{"formula": "Hf2C", "sg": "P-31m", "xc": "DFT-PBEsol", "average DOS within approximately ±0.2 eV of the Fermi level [states/eV per atom]": 0.836}
{"formula": "Nb2Si", "sg": "I4/mcm", "case": "on the lattice of Zr2Si", "xc": "DFT-PBEsol", "average DOS within approximately ±0.2 eV of the Fermi level [states/eV per atom]": 0.748}
{"formula": "LiGaTe2", "sg": "R-3m", "xc": "MS1", "average DOS within approximately ±0.2 eV of the Fermi level [states/eV per atom]": 0.348, "mean carrier speed at the Fermi energy [10⁵ m/s]": 4.698}
{"formula": "Zr2CuGe", "sg": "P4/mmm", "case": "on the lattice of Ti2CuGe", "xc": "HSEsol", "average DOS within approximately ±0.2 eV of the Fermi level [states/eV per atom]": 0.436}
{"formula": "SiW", "sg": "P4/nmm", "xc": "DFT-HSE06", "average DOS within approximately ±0.2 eV of the Fermi level [states/eV per atom]": 0.189, "mean carrier speed at the Fermi energy [10⁵ m/s]": 5.884}
{"formula": "MoN", "sg": "P63/mmc", "case": "-2.4% biaxial strain in the (10-10) plane", "xc": "optB88-vdW", "average DOS within approximately ±0.2 eV of the Fermi level [states/eV per atom]": 0.379}
{"formula": "1T-TaSe2", "sg": "P-3m1", "case": "+1% uniaxial strain along [1-100]", "xc": "rVV10", "average DOS within approximately ±0.2 eV of the Fermi level [states/eV per atom]": 0.570, "mean carrier speed at the Fermi energy [10⁵ m/s]": 4.814, "strain-induced change in total energy [meV/atom]": 0.874, "uniaxial stress (tension positive) [GPa]": 1.135}
{"formula": "Sc2PSe", "sg": "P4/mmm", "case": "on the lattice of Sc2AsSe", "xc": "DFT-PBEsol", "average DOS within approximately ±0.2 eV of the Fermi level [states/eV per atom]": 0.391, "mean carrier speed at the Fermi energy [10⁵ m/s]": 6.304, "isotropically averaged Drude plasma energy [eV]": 4.722, "ωp (basal plane) [eV]": 4.690, "Drude plasma frequency for light polarized along c [eV]": 4.785, "product of resistivity and electron mean free path, averaged over directions [10⁻¹⁶ Ω m²]": 15.15}